An ordered monolayer of the alcohol C4H10O (R-OH → RO* + ½ H2, R = butyl) on pristine TiN(100) (molecules packed at 3.74 per nm², 1 to a cell) was studied in rev-vdW-DF2, where its number of gauche bonds in the tails equals 0 per cell, its mean number of bonds to the surface equals 1 per molecule and its bond length from the molecule's O to the surface's Ti equals 1.84 Å.

Within rev-vdW-DF2, an ordered monolayer of the alcohol C12H26O (R-OH → RO* + H*, R = dodecyl, H* on a surface anion) on clean rutile SnO2 (110) surface (molecules packed at 2.33 per nm², 1 to a cell) (remark: sensitive to the slab's thickness) is found to have a number of gauche bonds in the tails of 0 per cell, a mean number of bonds to the surface of 1 per molecule and a bond length from the molecule's O to the surface's Sn of 2.05 Å.